Calculated properties

Within r²SCAN, SrH₂ in Fm3̄m, No. 225 is found to have an electronic part of the relative permittivity at the r²SCAN level of 3.39.

CsBaBr₃ in Cmcm, No. 63 was studied in r²SCAN, where its electronic part of the relative permittivity at the r²SCAN level equals 2.79.

Within r²SCAN, CaCdSi₂O₆ in C2/c, No. 15 is found to have an electronic part of the relative permittivity at the r²SCAN level of 3.04.

K₂BaSrAs₂ in Pmn2₁, No. 31 was studied in r²SCAN, where its electronic part of the relative permittivity at the r²SCAN level equals 5.99.